compound & symmetry & system & functional & cleavage energy [J/m^2] \\
\hline
ordered Zr₀.₅Ti₀.₅I₂ & Cm, monoclinic & two-dimensional structure, thickness of 2 layers & r2SCAN+D3(BJ) & 0.28 \\
ZrSnS₄ & P2₁/m, monoclinic & two-dimensional structure, thickness of 2 layers & MACE-MPA-0+D3(BJ) (machine-learned potential) & 0.40 \\
Hf₃S₄SeTe & Cm, monoclinic & two-dimensional structure, 1L & HSE06+D3 & 0.23 \\
Sn₂GeS₂Se₄ & C2/m, monoclinic & two-dimensional structure, thickness of 2 layers & rVV10 & 0.41 \\
CaS₂C₂O₆F₆ & R3̄, rhombohedral & two-dimensional structure, thickness of 2 layers & HSE06+D3 & 0.09 \\
Ti₂SbTe₂ & R3̄m, rhombohedral & two-dimensional structure, thickness of 3 layers & rVV10 & 0.52 \\
ZrS₂ & R3̄m, rhombohedral & two-dimensional structure, thickness of 3 layers & r2SCAN+D3(BJ) & 0.34 \\
TaNi₂Te₂ & Pnma, orthorhombic & two-dimensional structure, thickness of 2 layers & r2SCAN+D3(BJ) & 0.51 \\
Zn₂In₂S₅ & R3m, rhombohedral & two-dimensional structure, thickness of 2 layers & PET-OMAD-S+D3(BJ) (machine-learned potential) & 0.96 \\
NbSnSe₄ & C2/m, monoclinic & two-dimensional structure, 1L & optB88-vdW & 0.42 \\
ZnB₂C₈N₈ & P3̄m1, trigonal & two-dimensional structure, thickness of 2 layers & r2SCAN+D3(BJ) & 0.42 \\
Al2Se5 & C2/m & sheet, 1 layer & rVV10 & 0.33 \\
NaH₃O₂ & Pbca, orthorhombic & two-dimensional structure, thickness of 2 layers & r2SCAN+D3(BJ)-ATM & 0.37 \\
GaGeSe & R-3m & sheet, 1 layer & HSE06+D3 & 0.20 \\
In₃Ga₃SSe₅ & Cm, monoclinic & two-dimensional structure, 1L & r2SCAN+D3(BJ) & 0.26 \\
Co₂AsTe₂ & P6₃/mmc, hexagonal & two-dimensional structure, 1L & rVV10 & 0.57 \\